Crystal & System & Functional & Remark & E$_B$(Zn 2p3/2) (adsorbate-free surface E$_{vac}$ = 0, calibrated to one experimental line) [eV] \\
\hline
clean wurtzite ZnO(10$\bar{1}$0) & surface Zn atom (bonded to 3 O, and to N of the adsorbate; 0.1 Å above the adsorbate-free surface's top heavy atom; one of 2 alike) beside the adsorbed product of the step N2H4 → NHNH2* + H* (N2H4 dissociates at a bond to H), adsorption density 0.75 nm⁻² & PBEsol ΔSCF on r²SCAN+rVV10 geometries & its calibration, in a metal, may not carry over; the product may have lower forms & 1026.11 \\